Simulation summary

Within r2SCAN+SOC, a two-dimensional (2D) nanosheet of rhombohedral GeTe (R$\bar{3}$m) (1 layer) is found to have a calculated lowest direct bandgap of 0.941 eV.
Within PBEsol, a Ge-for-Ti substitution (GeTi) in Heusler AlCu$_{2}$Ti (1 in 8) is found to have a density of electronic states g(E) within roughly 0.4 eV on either side of the Fermi level of 0.382 states/eV per atom.
Within r2SCAN+SOC, a W-for-Nb substitution (WNb) in tetragonal InNbPt$_{6}$ (P4/mmm) (1 in 4) (remark: doubtful: it includes the strain energy of another functional's geometry) is found to have an energy of substitution of 2.3 eV.
Within PET-MAD-S 1.6 (machine-learned potential), Ge substituting for Ga in MgLaPd2Ga (I-4m2) (1 in 5) is found to have an energy of substitution of 0.0 eV.
orthorhombic BaGe$_{3}$Sr (Cmcm) was studied in PET-OMAD-S (machine-learned potential), where its lowest optical phonon frequency at Γ (imaginary shown as negative) equals 19.04 cm^-1.
In experiments on SSn (Pnma), the ionisation energy is 4.71 eV (single crystal, 300 K, XPS). Within PBEsol, orthorhombic SSn(001) (P2$_{1}$2$_{1}$2$_{1}$) (13.9 Å film) (remark: doubtful: the cells may differ in a second way, such as a distortion that only some of them made, so their differences needn't come from the stated change) is found to have an ionization energy of 4.6 eV.
Within HSE06, rhombohedral C$_{3}$Nb$_{2}$Ta$_{2}$(11$\bar{2}$0) (R$\bar{3}$m) (7.8 Å film) (remark: doubtful: it includes the strain energy of another functional's geometry) is found to have a specific surface energy of 3.6 J/m².
Within HSE06, rhombohedral BaGa$_{4}$Ir$_{2}$Pd(11$\bar{2}$0) (R$\bar{3}$m) (4.3 Å film) (remark: doubtful: it includes the strain energy of another functional's geometry) is found to have a specific surface energy of 1.0 J/m².
Within SOGGA11, Pt substituting for Ag (14-fold site) in Sc4ZrAg3 (P4/mmm) (1 in 12) (remark: doubtful: it includes the strain energy of another functional's geometry) is found to have an energy of substitution of -2.1 eV.
Within r2SCAN, MgHfPt2Sb2 (I-42d) is found to have a formation energy per atom of -1.0 eV/atom.
Within r2SCAN+rVV10, the (100) surface of Pt2Ni2Cu5Al (C2) (8.4 Å film) is found to have an E$_{vac}$ − E$_{F}$ of 5.0 eV.
tetragonal Al$_{3}$CoRu$_{2}$ (P4/nmm) was studied in HISS, where its density of electronic states g(E) within roughly 0.4 eV on either side of the Fermi level equals 0.319 states/eV per atom.
Within PBEsol+D3(BJ), BaGaAl (P4/nmm) is found to have a calculated energy band gap of 0.0 eV.
Within HSE06, IrCuB (Fdd2) is found to have a density of electronic states g(E) within roughly 0.4 eV on either side of the Fermi level of 0.152 states/eV per atom.
Within HSE06, a neutral Au-on-Mg antisite (7-fold site) in Mg4NiAu2 (R-3m) (28-atom cell) is found to have a density of electronic states g(E) within roughly 0.4 eV on either side of the Fermi level of 0.288 states/eV per atom.
Within PBEsol, monoclinic Au$_{2}$In$_{7}$Sr$_{3}$(100) (C2/m) (15.0 Å film) (remark: doubtful) is found to have a density of electronic states g(E) within roughly 0.2 eV on either side of the Fermi level of 0.498 states/eV per atom.
Within optB88-vdW, a Sc-for-Ca substitution (ScCa) in hexagonal Al$_{2}$CaPt$_{3}$ (P6/mmm) (16.7% Sc) is found to have a density of electronic states g(E) within roughly 0.4 eV on either side of the Fermi level of 0.318 states/eV per atom.
Within r2SCAN, PtAg2Cu3 (R3m) is found to have a volume per atom of 14 Å3/atom.
Within r2SCAN, rhombohedral AlMo$_{3}$Nb$_{3}$Pt (R3) is found to have a length of lattice vector a of 7.184 Å and a unit-cell parameter c of 8.742 Å.
Within r2SCAN, tetragonal MoTa$_{4}$W$_{5}$ (P4/mmm) is found to have a density of electronic states g(E) within roughly 0.2 eV on either side of the Fermi level of 0.533 states/eV per atom.
Within r2SCAN, orthorhombic CaGe$_{4}$MgO$_{10}$ (Pmc2$_{1}$) is found to have a volume per atom of 11 Å3/atom.
Within HSE06, monoclinic Ag$_{3}$CuLi$_{4}$O$_{8}$Sr$_{4}$ (Pm) is found to have a volume per atom of 15 Å3/atom.
orthorhombic F$_{5}$Rb$_{2}$Ti(010) (Immm) (15.8 Å film) was studied in LDA, where its net magnetic moment μ equals 0.1 Bohr magnetons per atom.
orthorhombic AsScTe (Pnma) was studied in HSE06, where its calculated energy band gap equals 0.5 eV.